Simulation summary

amorphous HfO2 with 6.7 OH per nm², surface Hf atom (bonded to 6 O, and to Cl of the adsorbate; 1.4 Å below the adsorbate-free surface's top heavy atom) beside intact adsorbed SiMeCl3, coverage 0.84 per nm²; HSE06 ΔSCF on r2SCAN+rVV10 geometries (remark: its lab check passed, but had no case like this; one small patch, and a learned potential made the glass; at best metastable, as a reacted form is lower; a bond of the surface opens; less sure for a transition metal in a compound); binding energy offset of the hafnium 4f7/2 photoemission peak from the substrate's own peak 0.77 eV